Calculated properties

[PBEsol] NaCl-type SnSe: calculated gap between filled and empty levels = 0.053 eV